{"formula": "TiFe₄In", "sg": "F4̄3m", "xc": "r²SCAN", "remark": "doubtful; without LO-TO splitting", "highest zone-center phonon frequency [cm-1]": 320}
{"formula": "WNi₃", "sg": "P6₃/mmc", "xc": "GGA-PBEsol", "remark": "without LO-TO splitting", "highest zone-center phonon frequency [cm-1]": 272}
{"formula": "Nb₂MoIr", "sg": "Fm3̄m", "xc": "PET-OMat-S (machine-learned potential)", "remark": "without LO-TO splitting", "highest zone-center phonon frequency [cm-1]": 204}
{"formula": "LaMgBi₂", "sg": "I4/mmm", "xc": "SevenNet-0 (machine-learned potential)", "remark": "without LO-TO splitting", "highest zone-center phonon frequency [cm-1]": 181}
{"formula": "Mn₃Co₂", "sg": "C2/c", "xc": "GGA-PBEsol", "remark": "without LO-TO splitting", "highest zone-center phonon frequency [cm-1]": 318}
{"formula": "Cd₃Hg₂S₃Te₂", "sg": "I4̄m2", "xc": "PET-OMAD-S (machine-learned potential)", "remark": "without LO-TO splitting", "highest zone-center phonon frequency [cm-1]": 259}
{"formula": "Sc6Ga2N", "sg": "Fm-3m", "xc": "GGA-PBEsol", "remark": "without LO-TO splitting", "highest zone-center phonon frequency [cm-1]": 525}
{"formula": "Mg₂V₃O₈", "sg": "C2/m", "xc": "MACE-MPA-0 (machine-learned potential)", "remark": "without LO-TO splitting", "highest zone-center phonon frequency [cm-1]": 633}
{"formula": "WCo₃Si₄", "sg": "R3", "xc": "PET-OMat-S (machine-learned potential)", "remark": "without LO-TO splitting", "highest zone-center phonon frequency [cm-1]": 438}
{"formula": "Ti₂FeAuCo₂Al₂", "sg": "P4̄m2", "xc": "SevenNet-l3i5 (machine-learned potential)", "remark": "not the ground state; doubtful: it relaxed to a cell whose proportions differ from the given one's by over 8%; without LO-TO splitting", "highest zone-center phonon frequency [cm-1]": 332}
{"formula": "MgZn₂SSe₂", "sg": "Cmc2₁", "xc": "PET-OMat-S (machine-learned potential)", "remark": "without LO-TO splitting", "highest zone-center phonon frequency [cm-1]": 326}
{"formula": "Rb₅AgO₂Te", "sg": "P4/mmm", "xc": "MACE-MPA-0 (machine-learned potential)", "remark": "without LO-TO splitting", "highest zone-center phonon frequency [cm-1]": 504}
{"formula": "Fe2CoSn", "sg": "F-43m", "xc": "PET-OMat-S (machine-learned potential)", "remark": "without LO-TO splitting", "highest zone-center phonon frequency [cm-1]": 242}
{"formula": "CsKWBr6", "sg": "F-43m", "xc": "GGA-PBEsol", "remark": "without LO-TO splitting", "highest zone-center phonon frequency [cm-1]": 214}
{"formula": "montroydite (mercury monoxide)", "sg": "Pnma", "case": "-0.75% strain applied along the [100] axis", "xc": "rev-vdW-DF2", "remark": "without LO-TO splitting", "highest zone-center phonon frequency [cm-1]": 548}
{"formula": "GeSb₂Se₄", "sg": "I4̄m2", "xc": "PET-OMat-S (machine-learned potential)", "remark": "without LO-TO splitting", "highest zone-center phonon frequency [cm-1]": 138}
{"formula": "ordered Hf₀.₂Zr₀.₈N", "sg": "I4/mmm", "xc": "PET-MAD-S 1.6 (machine-learned potential)", "remark": "without LO-TO splitting", "highest zone-center phonon frequency [cm-1]": 483}
{"formula": "HfWV₂C₄", "sg": "C2/m", "xc": "GGA-PBEsol", "remark": "without LO-TO splitting", "highest zone-center phonon frequency [cm-1]": 707}
{"formula": "Tl2SnCl6", "sg": "Fm-3m", "case": "+0.75% biaxial strain in the (001) plane", "xc": "GGA-PBEsol", "remark": "without LO-TO splitting", "highest zone-center phonon frequency [cm-1]": 306}
{"formula": "Pd₈In₂SnPbSb₄", "sg": "Cmmm", "xc": "SevenNet-l3i5 (machine-learned potential)", "remark": "without LO-TO splitting", "highest zone-center phonon frequency [cm-1]": 191}
{"formula": "UHg₂", "sg": "P6/mmm", "xc": "r²SCAN", "remark": "doubtful; without LO-TO splitting", "highest zone-center phonon frequency [cm-1]": 111}
{"formula": "Ga4AlAs5", "sg": "I-4", "case": "+1% biaxial strain in the (001) plane", "xc": "r²SCAN", "remark": "without LO-TO splitting", "highest zone-center phonon frequency [cm-1]": 348}
{"formula": "Fe₃Ni₂", "sg": "R3̄m", "xc": "EAM (force field)", "remark": "without LO-TO splitting", "highest zone-center phonon frequency [cm-1]": 282}
{"formula": "Ga₃Sn₂", "sg": "R3̄m", "xc": "MACE-MPA-0 (machine-learned potential)", "remark": "without LO-TO splitting", "highest zone-center phonon frequency [cm-1]": 147}